Computed values

Sc2MgRe (space group #123)
functional: r²SCAN
net spin moment: 0.0 μB/atom

ZnGa2SnP4 (space group Pm)
functional: HSE06
net spin moment: 0.0 μB/atom

GaBH4 (space group #160)
functional: r²SCAN
net spin moment: 0.0 μB/atom

Th2GeAs (space group #166)
functional: r²SCAN
net spin moment: 0.0 μB/atom

barium diazide (space group #176)
functional: r²SCAN
net spin moment: 0.3 μB/atom

LiAgSr2O4 (space group P4/mmm)
functional: r²SCAN
net spin moment: 0.0 μB/atom

calcium metagermanate (space group #74)
functional: HSE06
net spin moment: 0.0 μB/atom

K2Cd2SnSb (space group #99)
functional: r²SCAN
net spin moment: 0.0 μB/atom